| Compound | Space group | Case | Theory | Remark | Result | measured |
|---|---|---|---|---|---|---|
| AcAgOSe | P4/nmm | +1.5% biaxial strain in the (110) plane, other dimensions held | DFT-PBEsol | - | lowest optical phonon frequency at Γ (imaginary shown as negative) 40.73 cm^-1 | - |
| Ta2Al3 | P4/m | - | PET-MAD-S 1.6 (machine-learned potential) | - | heat of formation -0.30 eV per atom | Ta2Al3 (phase not stated): formation enthalpy = -0.196 eV/atom (298 K, Knudsen effusion mass spectrometry) |
| barium indium phosphide BaInP | P3m1 | - | DFT-r2SCAN | - | density ρ 4.980 g/cm3; average nearest-neighbour interatomic distance 2.904 angstrom; cell parameter a 4.338 angstrom; c 5.793 angstrom; average Ba-site bond length (3 nearest neighbors) 3.156 angstrom | - |
| lithium zinc chloride LiZnCl3 | Cmc21 | - | r2SCAN+D3(BJ) | - | lowest optical phonon frequency at Γ (imaginary shown as negative) 40.12 cm^-1 | - |
| Al5P3O3 | Pmm2 | - | SOGGA | - | lowest optical phonon frequency at Γ (imaginary shown as negative) 85.09 cm^-1 | - |
| Hf-Rh-Pd-Zn compound HfRhPdZn | I-4m2 | fixed HfRhNiZn cell | DFT-r2SCAN | - | ρ_ab (phonon-limited, 300 K) 32.35 μΩ-cm; phonon-limited resistivity along the c axis at 300 K 3.958 μΩ-cm; λ_e-ph 0.200; mean free path of electrons at 300 K 14.66 nm | - |
| rubidium indium bismuth iodide Rb2InBiI6 | R3 | - | optB88-vdW | - | orientationally averaged effective hole mass (harmonic average) 0.208 m_0 | - |
| BiSb3Te4Br4 | Cm | - | r2SCAN+D3(BJ) | - | density ρ 5.617 g/cm3; average nearest-neighbour interatomic distance 2.963 angstrom; cell parameter a 14.51 angstrom; unit cell dimension b 8.414 angstrom; c 8.264 angstrom; lattice parameter β (conventional cell) 124.6 degrees | - |
| Zn5S2Se3 | Imm2 | - | DFT (LDA) | doubtful: it includes the strain energy of another functional's geometry | heat of formation -0.75 eV per atom | - |
| Ru-Al compound RuAl5 | P2/m | - | PET-OMat-S (machine-learned potential) | - | volume 15.3 A^3/atom | - |
| Ba2MgSe2I2 | I4/mmm | - | DD-RSH-CAM+SOC | - | calculated energy gap 3.25 eV | - |
| 2H-zinc monoselenide | - | - | DFT (LDA) | - | total energy per atom referenced to the zinc-blende (B3) structure 5.00 meV atom⁻¹ | - |
| HfZr2Co3Zn3In3 | Imm2 | - | AM05 | doubtful: it includes the strain energy of another functional's geometry | mixing enthalpy with respect to F-43m ZrCoZnIn and F-43m HfCoZnIn -0.508 meV atom⁻¹ | - |
| CdZnGe2Bi4 | I-4 | (001) plane strained biaxially by -4.5% | DFT-PBEsol | without LO-TO splitting | highest optical phonon frequency at Γ 191 cm^-1 | - |
| FrK3Br4 | Cmmm | on the lattice of FrRb3Br4 | DFT-r2SCAN | - | calculated energy gap 4.49 eV | - |
| CaGe2O5 | P-1 | (100) plane strained biaxially by -1% | DFT-r2SCAN | - | E(ε) − E(0) 2.200 meV atom⁻¹; average in-plane stress (σ_xx + σ_yy)/2 (tensile > 0) -3.130 GPa | - |